Simulation summary

## SnSi₄Ge₂C (No. 6), -1% biaxial strain in the (001) plane
DFT-PBEsol results
lowest optical phonon at the zone centre (negative if imaginary): 50.36 cm⁻¹

## La₂Rh₄NiPdB₂ (No. 139), -1.5% uniaxial strain along [001]
rev-vdW-DF2 results
density of states within about 0.2 eV of the Fermi level: 0.149 states/eV per atom

## Na₃TeF (No. 221), +3.6% uniaxial strain along [111]
DFT (LDA) results
lowest optical phonon at the zone centre (negative if imaginary): 98.52 cm⁻¹
mean electronic relative permittivity: 4.256
long-wavelength refractive index (mean over directions): 2.063
birefringence (extraordinary less ordinary index): 0.032

## BeZnGe2Sb4 (I-4)
DFT-PBEsol results
lowest optical phonon at the zone centre (negative if imaginary): 56.37 cm⁻¹